With LC-ωPBE-D3(BJ)/SMD//B3LYP-D4, we obtain for the reaction of H3PO4 with Si(OSiH3)(OH)2–OSiH3 (model compound for SiO2) that cleaves the Si–O linkage in aqueous solution (no further explicit solvent waters, etchant at 1 M, associative pathway) (remark: this method missed its lab check) a Gibbs free energy barrier at 25 °C (largest rise from the reactants or any preceding minimum) of 74.2 kJ/mol and a log10(k_Eyring/s⁻¹) per bond at 25 °C with 1 mol/L etchant of -0.2. With PBE0-D3(BJ)/SMD//B3LYP-D4, we obtain for germanium–germanium bond cleavage of Ge(OGeH3)(GeH3)2–GeH3 by HF2⁻ in water, modelling germanium under its native oxide (3 additional explicit water molecules, 1 M etchant, associative pathway, not the lowest path found) (remark: this method missed its lab check; rough, as a constrained structure stands in for a saddle; ωB97M-V's barriers for Ge and SiGe are far above those from measured etch rates) a Gibbs free energy barrier at 25 °C (largest rise from the reactants or any preceding minimum) of 137.2 kJ/mol. With PBE0-D3(BJ)/SMD//B3LYP-D4, we obtain for the aqueous hydrolysis of the Si-O bond of Si(OH)3-OPO(OH)2 (a cluster model of phosphosilicate glass) assisted by NH3 (associative attack at 1 molar etchant, with 3 more water molecules included explicitly) (remark: this method missed its lab check) a Gibbs free energy barrier at 25 °C (largest rise from the reactants or any preceding minimum) of 52.5 kJ/mol and a log10(k_Eyring/s⁻¹) per bond at 25 °C with 1 mol/L etchant of 3.6. Calculations on HF attack on the Si–H bond of SiF3-H in aqueous solution, with H3O⁺ present (explicit solvation by 3 extra waters, 1 molar etchant in preassociated form, associative channel, distinct from the lowest channel identified) with r²SCAN-D4/SMD//B3LYP-D4 (remark: this method missed its lab check) yield a Gibbs free energy barrier at 25 °C (largest rise from the reactants or any preceding minimum) of 60.1 kJ/mol. Calculations on Si-H bond oxidation by CH3CO3H with HF in aqueous solution, SiH2(GeH3)-H cluster model of SiGe (microsolvated by 3 additional waters, 1 M etchant with its components preassociated, oxidation via a stepwise route) with PBE0-D3(BJ)/SMD//B3LYP-D4 (remark: this method missed its lab check) yield a Gibbs free energy barrier at 25 °C (largest rise from the reactants or any preceding minimum) of 121.3 kJ/mol and a per-bond log10 TST rate (rate in s⁻¹) for 1 M preassociated etchant at T = 25 °C of -8.5. Calculations on H2O2 oxidation of the Si-H bond in SiH2(NH2)-H, a cluster model of hydrogen-rich nitride or polysilazane, in water (3 extra explicit H2O, [etchant] = 1 M, multistep oxidation pathway) with r²SCAN-D4/SMD//B3LYP-D4 (remark: this method missed its lab check; probably overstates the barrier, as another protonated group would leave first) yield a Gibbs free energy barrier at 25 °C (largest rise from the reactants or any preceding minimum) of 74.2 kJ/mol and a log10(k_Eyring/s⁻¹) per bond at 25 °C with 1 mol/L etchant of -0.2. With PBE0-D3(BJ)/SMD//B3LYP-D4, we obtain for the reaction of HF with WO2(OH)–OWO2OH (model compound for WO3) that cleaves the W–O linkage in aqueous solution (1 further explicit water, [etchant] = 1 M, path with the metal binding the incoming group first) (remark: this method missed its lab check; the vibrations don't confirm a saddle; the metal has fewer neighbors than in many solids, so may react far more easily than its film; the metal may hold too few waters; ωB97M-V's barriers on metals are below measured ones; forms with a further bridge, which can be much lower, were left out) a Gibbs free energy barrier at 25 °C (largest rise from the reactants or any preceding minimum) of 47.9 kJ/mol and a log10(k_Eyring/s⁻¹) per bond at 25 °C with 1 mol/L etchant of 4.4. Calculations on the aqueous oxidation of the Si-H bond of Si(SiH3)2(OH)-H (a cluster model of silicon) by peracetic acid with HF (3 further explicit waters, etchant at 1 mol/L, its parts already together, an alternative to the lowest path found, one-step oxidation) with ωB97M-V/C-PCM//B3LYP-D4 (remark: this method missed its lab check; probably too high, as this functional overestimates saddles with a long O-O bond) yield a Gibbs free energy barrier at 25 °C (largest rise from the reactants or any preceding minimum) of 139.1 kJ/mol. With PBE0-D3(BJ)/SMD//B3LYP-D4, we obtain for the cleavage of the Zr–O bond of the zirconium silicate cluster model ZrF3-OSi(OH)3 by OH⁻ in water (reactants plus 3 explicit H2O, etchant conc. 1 M, hydrolysis route) (remark: this method missed its lab check; the metal has fewer neighbors than in many solids, so may react far more easily than its film; the metal may hold too few waters; ωB97M-V's barriers on metals are below measured ones; forms with a further bridge, which can be much lower, were left out) a Gibbs free energy barrier at 25 °C (largest rise from the reactants or any preceding minimum) of 40.0 kJ/mol and a log10(k_Eyring/s⁻¹) per bond at 25 °C with 1 mol/L etchant of 5.8. With ωB97M-V/C-PCM//B3LYP-D4, we obtain for the wet-etch step in which aqueous HF2⁻ and NH4⁺ together break the Si-O bond of the SiO2 model Si(OSiH3)3-OSiH3 (explicit solvation by 3 extra waters, 1 molar etchant in preassociated form, associative channel, distinct from the lowest channel identified) (remark: this method missed its lab check) a Gibbs free energy barrier at 25 °C (largest rise from the reactants or any preceding minimum) of 70.6 kJ/mol. With ωB97M-V/C-PCM//B3LYP-D4, we obtain for the aqueous cleavage of the Si-O bond of Si(OSiH3)2(OH)-OH (a cluster model of SiO2) by water (3 further explicit waters, in pure water, an alternative to the lowest path found, associative path) (remark: this method missed its lab check) a Gibbs free energy barrier at 25 °C (largest rise from the reactants or any preceding minimum) of 95.8 kJ/mol. Calculations on the Si-Si bond-breaking attack of OH⁻(aq) on the SiF3-SiH2F cluster model of silicon (3 additional explicit water molecules, 1 M etchant, associative pathway, not the lowest path found) with ωB97M-V/SMD//B3LYP-D4 (remark: this method missed its lab check; rough, as a constrained structure stands in for a saddle) yield a Gibbs free energy barrier at 25 °C (largest rise from the reactants or any preceding minimum) of 77.5 kJ/mol. Calculations on Si-O scission of Si(CH2SiH3)(OH)2-OSiH3 by HF2⁻ in water, modelling a low-k film or a silane-derived monolayer (associative attack at 1 molar etchant, with 3 more water molecules included explicitly) with ωB97M-V/SMD//B3LYP-D4 (remark: this method missed its lab check) yield a Gibbs free energy barrier at 25 °C (largest rise from the reactants or any preceding minimum) of 54.2 kJ/mol, a log10(k_Eyring/s⁻¹) per bond at 25 °C with 1 mol/L etchant of 3.3 and a log_10 of the per-bond second-order Eyring rate constant (M⁻¹ s⁻¹) at 25 °C in the dilute limit of 3.3. With PBE0-D3(BJ)/SMD//B3LYP-D4, we obtain for H2O2 cleavage of the Al-N bond in Al(NH2)2(NH3)-NHAl(NH2)2(NH3), a cluster model of AlN, in aqueous solution, with the O-O bond of H2O2 left intact (3 added explicit waters, c(etchant) = 1 mol/L, via initial addition of the new group to the metal) (remark: this method missed its lab check; the metal has fewer neighbors than in many solids, so may react far more easily than its film; the metal may hold too few waters; ωB97M-V's barriers on metals are below measured ones; forms with a further bridge, which can be much lower, were left out) a Gibbs free energy barrier at 25 °C (largest rise from the reactants or any preceding minimum, including off-path minima) of 50.5 kJ/mol and a log10(k_Eyring/s⁻¹) per bond at 25 °C with 1 mol/L etchant of 4.0. Calculations on the breaking of the Si-Sn bond in a cluster model of SiGeSn, SiH2(OH)-SnH3, on reaction with F⁻ in the aqueous phase (associative attack at 1 molar etchant, with 3 more water molecules included explicitly) with r²SCAN-D4/SMD//B3LYP-D4 (remark: this method missed its lab check; rough, as its top isn't a saddle) yield a Gibbs free energy barrier at 25 °C (largest rise from the reactants or any preceding minimum) of 34.4 kJ/mol and a log10(k_Eyring/s⁻¹) per bond at 25 °C with 1 mol/L etchant of 6.8. Calculations on the aqueous cleavage of the Si-N bond of SiF3-NHSi(NH2)3 (a cluster model of silicon nitride) by HF (3 further explicit waters, etchant at 1 mol/L, associative path) with LC-ωPBE-D3(BJ)/SMD//B3LYP-D4 (remark: this method missed its lab check; another path, with a much lower barrier, may be taken instead; ωB97M-V's Si-N barriers are far below those from measured etch rates) yield a Gibbs free energy barrier at 25 °C (largest rise from the reactants or any preceding minimum) of 44.1 kJ/mol and a log10(k_Eyring/s⁻¹) per bond at 25 °C with 1 mol/L etchant of 5.1. Calculations on the aqueous cleavage of the Ge-H bond of Ge(SiH3)3-H (a cluster model of SiGe) by acid hydrolysis with H3O⁺ (3 further explicit waters, etchant at 1 mol/L, direct path with no adduct) with LC-ωPBE-D3(BJ)/SMD//B3LYP-D4 (remark: this method missed its lab check; ωB97M-V's barriers for Ge and SiGe are far above those from measured etch rates) yield a Gibbs free energy barrier at 25 °C (largest rise from the reactants or any preceding minimum) of 156.5 kJ/mol and a log10(k_Eyring/s⁻¹) per bond at 25 °C with 1 mol/L etchant of -14.6. Calculations on the reaction of HCl with Sn(OH)2F–OSn(OH)3 (model compound for SnO2) that cleaves the Sn–O linkage in aqueous solution (1 M pre-complexed etchant, +3 explicit H2O, new metal-ligand bond forms first) with LC-ωPBE-D3(BJ)/SMD//B3LYP-D4 (remark: this method missed its lab check; the metal has fewer neighbors than in many solids, so may react far more easily than its film; the metal may hold too few waters; ωB97M-V's barriers on metals are below measured ones; forms with a further bridge, which can be much lower, were left out) yield a Gibbs free energy barrier at 25 °C (largest rise from the reactants or any preceding minimum) of 50.3 kJ/mol and a per-bond log10 TST rate (rate in s⁻¹) for 1 M preassociated etchant at T = 25 °C of 4.0. With ωB97M-V/C-PCM//B3LYP-D4, we obtain for HF2⁻ attack on a SiH2(OH)-SnH3 cluster representing SiGeSn with Si–Sn bond rupture in aqueous medium (explicit solvation by 3 further H2O, 1 mol dm⁻³ etchant, direct mechanism involving no adduct, as an alternative to the lowest route found) (remark: this method missed its lab check) a Gibbs free energy barrier at 25 °C (largest rise from the reactants or any preceding minimum) of 59.9 kJ/mol. With ωB97M-V/C-PCM//B3LYP-D4, we obtain for the aqueous cleavage of the Si-H bond of SiH(GeH3)(OH)-H (a cluster model of SiGe) by F⁻ (3 further explicit waters, etchant at 1 mol/L, associative path) (remark: this method missed its lab check; rough, as its top isn't a saddle) a Gibbs free energy barrier at 25 °C (largest rise from the reactants or any preceding minimum) of 75.0 kJ/mol and a log10(k_Eyring/s⁻¹) per bond at 25 °C with 1 mol/L etchant of -0.3. With ωB97M-V/C-PCM//B3LYP-D4, we obtain for hydrolytic cleavage of the gallium–oxygen bond of the Ga2O3 model compound GaCl2(H2O)-OGa(OH)2(H2O) by H2O in an aqueous medium (microsolvated by 3 additional waters, hydrolysis in pure water) (remark: this method missed its lab check; the metal has fewer neighbors than in many solids, so may react far more easily than its film; the metal may hold too few waters; ωB97M-V's barriers on metals are below measured ones; forms with a further bridge, which can be much lower, were left out) a Gibbs free energy barrier at 25 °C (largest rise from the reactants or any preceding minimum) of 24.1 kJ/mol and a log10 of the reaction rate per bond in 1/s from the Eyring equation for pure water at 25 °C of 8.6. Calculations on Si–C bond cleavage by aqueous NH2O⁻ in the low-k organosilicate cluster model Si(OSiH3)2(OH)-CH3 (etchant conc. 1 M, 3 added explicit waters, 2nd alternate to the lowest path located, associative type) with ωB97M-V/SMD//B3LYP-D4 (remark: this method missed its lab check) yield a Gibbs free energy barrier at 25 °C (largest rise from the reactants or any preceding minimum) of 157.6 kJ/mol. With ωB97M-V/C-PCM//B3LYP-D4, we obtain for the aqueous-phase scission of the Si-C linkage by H3PO4 in the Si(OH)F2-CH3 cluster representing a low-κ SiCOH dielectric (associative attack at 1 molar etchant, with 3 more water molecules included explicitly) (remark: this method missed its lab check) a Gibbs free energy barrier at 25 °C (largest rise from the reactants or any preceding minimum) of 169.0 kJ/mol and a log10(k_Eyring/s⁻¹) per bond at 25 °C with 1 mol/L etchant of -16.8. Calculations on the aqueous cleavage of the Si-O bond of Si(OH)3-OSn(OH)3 (a cluster model of a silicate of Sn) by HF (3 further explicit waters, etchant at 1 mol/L, associative path) with ωB97M-V/C-PCM//B3LYP-D4 (remark: this method missed its lab check; the metal has fewer neighbors than in many solids, so may react far more easily than its film; the metal may hold too few waters; forms with a further bridge, which can be much lower, were left out) yield a Gibbs free energy barrier at 25 °C (largest rise from the reactants or any preceding minimum) of 38.3 kJ/mol and a log10(k_Eyring/s⁻¹) per bond at 25 °C with 1 mol/L etchant of 6.1. Calculations on the aqueous cleavage of the Si-O bond of Si(OH)3-OB(OH)3⁻ (a cluster model of borosilicate glass) by HF with H3PO4 (associative mechanism, 3 additional explicit waters, preformed etchant complex at 1 mol/L) with PBE0-D3(BJ)/SMD//B3LYP-D4 (remark: this method missed its lab check) yield a Gibbs free energy barrier at 25 °C (largest rise from the reactants or any preceding minimum) of 62.0 kJ/mol and a per-bond log10 TST rate (rate in s⁻¹) for 1 M preassociated etchant at T = 25 °C of 1.9. Calculations on HF2⁻ attack on a WO2(OH)-OWO2OH cluster representing WO3 with W–O bond rupture in aqueous medium (1 further explicit water, [etchant] = 1 M, path with the metal binding the incoming group first) with LC-ωPBE-D3(BJ)/SMD//B3LYP-D4 (remark: this method missed its lab check; the metal has fewer neighbors than in many solids, so may react far more easily than its film; the metal may hold too few waters; with so few waters the barrier may be far off; ωB97M-V's barriers on metals are below measured ones; forms with a further bridge, which can be much lower, were left out) yield a Gibbs free energy barrier at 25 °C (largest rise from the reactants or any preceding minimum) of 34.0 kJ/mol and a log10(k_Eyring/s⁻¹) per bond at 25 °C with 1 mol/L etchant of 6.8. With ωB97M-V/C-PCM//B3LYP-D4, we obtain for the aqueous cleavage of the Hf-N bond of HfF3-NHHf(OH)3 (a cluster model of the oxidised surface of a nitride of Hf) by HF (3 further explicit waters, etchant at 1 mol/L, a path on which the metal first binds the new group) (remark: this method missed its lab check; the metal has fewer neighbors than in many solids, so may react far more easily than its film; the metal may hold too few waters; ωB97M-V's barriers on metals are below measured ones; forms with a further bridge, which can be much lower, were left out) a Gibbs free energy barrier at 25 °C (largest rise from the reactants or any preceding minimum) of 81.5 kJ/mol and a log10(k_Eyring/s⁻¹) per bond at 25 °C with 1 mol/L etchant of -1.5. With LC-ωPBE-D3(BJ)/SMD//B3LYP-D4, we obtain for the aqueous-phase reaction in which H2O2 oxidizes the Ge-H bond of a Ge(SiH3)2F-H cluster used to model SiGe (1 M etchant plus 3 more explicit water molecules, one-step oxidation channel, not the lowest channel identified) (remark: this method missed its lab check; ωB97M-V's barriers for Ge and SiGe are far above those from measured etch rates) a Gibbs free energy barrier at 25 °C (largest rise from the reactants or any preceding minimum) of 168.2 kJ/mol. Calculations on the aqueous cleavage of the Ge-F bond of Ge(OH)3-F by HF2⁻ (3 further explicit waters, etchant at 1 mol/L, associative path) with r²SCAN-D4/SMD//B3LYP-D4 (remark: this method missed its lab check) yield a Gibbs free energy barrier at 25 °C (largest rise from the reactants or any preceding minimum) of 25.9 kJ/mol and a log10(k_Eyring/s⁻¹) per bond at 25 °C with 1 mol/L etchant of 8.3. With r²SCAN-D4/SMD//B3LYP-D4, we obtain for the aqueous cleavage of the Si-Ge bond of SiH-Ge at a corner of a ten-atom cage cut from silicon and capped with H, as on a (111) face, with Si elsewhere (a cluster model of SiGe) by HF2⁻ (3 further explicit waters, etchant at 1 mol/L, associative path) (remark: this method missed its lab check; rough, as its top isn't a saddle; ωB97M-V's barriers for Ge and SiGe are far above those from measured etch rates) a Gibbs free energy barrier at 25 °C (largest rise from the reactants or any preceding minimum) of 94.4 kJ/mol and a log10(k_Eyring/s⁻¹) per bond at 25 °C with 1 mol/L etchant of -3.8. Calculations on the Si–N bond-breaking reaction between OH⁻ and a cluster mimicking silicon nitride (SiF3-NHSiH3) under aqueous conditions (etchant conc. 1 M, 6 added explicit waters, 2nd alternate to the lowest path located, associative type) with PBE0-D3(BJ)/SMD//B3LYP-D4 (remark: this method missed its lab check; ωB97M-V's Si-N barriers are far below those from measured etch rates) yield a Gibbs free energy barrier at 25 °C (largest rise from the reactants or any preceding minimum) of 66.1 kJ/mol. With ωB97M-V/C-PCM//B3LYP-D4, we obtain for the aqueous cleavage of the Si-O bond of Si(CH3)2(OH)-OSi(OH)3 (a cluster model of a low-k organosilicate) by H2F3⁻ (3 further explicit waters, etchant at 1 mol/L, an alternative to the lowest path found, associative path) (remark: this method missed its lab check) a Gibbs free energy barrier at 25 °C (largest rise from the reactants or any preceding minimum) of 73.4 kJ/mol.